{"formula": "CaYRhPd", "sg": "F-43m", "case": "neutral Ca vacancy, 32-atom cell, from the pure elements", "xc": "r2SCAN+D3(BJ)", "E_form [eV]": 2.9}
{"formula": "ordered Sn₀.₁₂₅Ge₀.₂₅Si₀.₆₂₅", "sg": "P4̄2m", "case": "neutral tin interstitial (Snᵢ), 32-atom cell", "xc": "revPBE0", "computed widest DOS gap near the Fermi level E_F [eV]": 0.699, "computed energy gap between occupied and unoccupied states [eV]": 0.000}
{"formula": "GaAgMg₂Se₂S₂", "sg": "Fmm2", "xc": "r²SCAN", "optical absorption threshold at 10 per micron [eV]": 3.279, "power reflection coefficient at 589 nm [%]": 18.56, "refractive index at a wavelength of 589 nm": 2.514, "imaginary part of the refractive index at 589 nm": 0.000, "refractive index at a wavelength of 193 nm": 2.564, "imaginary part of the refractive index at 193 nm": 1.472}
{"formula": "Pd3Ag4", "sg": "Immm", "case": "(100) surface, 7.0 Å film", "xc": "HSE", "remark": "doubtful: it includes the strain energy of another functional's geometry", "γ_surf [J/m^2]": 1.2}